DFT results

With learned potential, on a structure that it relaxed and DFT didn't, we obtain for the (11-20) surface of rhombohedral MnCo5Al4 (No. 166) (slab: large) a N adsorption energy from a machine-learned potential (geometry optimized with that potential, not DFT) of -0.73 eV, an O adsorption energy from a machine-learned potential (geometry optimized with that potential, not DFT) of -0.74 eV and a ΔE_N* − ΔE_O* (ML potential, geometry relaxed by the same potential and not by DFT) of 0.02 eV.
With learned potential, on a structure that it relaxed and DFT didn't, we obtain for the (011) surface of orthorhombic Sc3Fe4Ge4 (No. 71) (slab: large) a N adsorption energy from a machine-learned potential (geometry optimized with that potential, not DFT) of -0.71 eV.